## FeSb in Cmcm, +0.5% biaxial strain in the (001) plane
PET-OMat-S (machine-learned potential) results
average volume per atom: 18 Å3/atom

## trigonal selenium in #154
AM05 results
frequency of the lowest Γ-point optical mode (negative values denote imaginary frequencies): 117.2 1/cm

## tetragonal Zr₂TiHfO₈ in #121
revTPSS results
calculated bandgap energy: 3.6 eV

## PtCuAl in F-43m
DFT-PBE results
average volume per atom: 16 Å3/atom

## hexagonal ordered Ta₀.₂₅Nb₀.₇₅N in #187
DFT-PBE results
heat of formation: -1.2 eV per atom

## orthorhombic ZnCdMg₆O₈ in #65
HSE06@PBE results
calculated bandgap energy: 3.7 eV

## monoclinic Li₄SiGeO₆ in #8
HSE06@PBE results
calculated direct gap Eg,dir: 6.413 eV

## orthorhombic ZnHg₂Te₃ in #44, biaxially strained by +1.5% in the (010) plane, cell otherwise fixed
DFT (LDA) results
remark: without LO-TO splitting
top zone-centre optical mode: 173 1/cm

## trigonal SnGe₁₁ in #156
DFT-PBEsol results
average volume per atom: 24 Å3/atom

## trigonal SnCdPb₄Te₆ in #164
MACE-MPA-0 (machine-learned potential) results
bulk modulus B: 39 GPa

## Ca2PbHfO6 in I4/m
WC results
remark: doubtful: it includes the strain energy of another functional's geometry
heat of formation: -2.5 eV per atom

## ferroelectric sodium nitrite, under +4.5% shear between [001] and [100]
DFT-PBEsol results
static k value: 5
observed: unstrained NaNO2 (Imm2): static permittivity = 8